DFT results

[HSE06 ΔSCF on r2SCAN+rVV10 geometries] pristine wurtzite ZnO(101̄0), surface Zn atom (bonded to 3 O, and to N of the adsorbate; 0.1 Å above the adsorbate-free surface's top heavy atom; one of 2 alike) beside the adsorbed product of the step Sn(NMe2)4 → Sn(NMe2)3* + NMe2*, surface coverage 0.75 nm⁻² (remark: its lab check passed, but had no case like this; its calibration, in a metal, may not carry over; the product may have lower forms): Zn 2p3/2 core-level binding energy (CLBE, from the surface's pre-adsorption vacuum level, aligned to one measured peak) = 1026.08 eV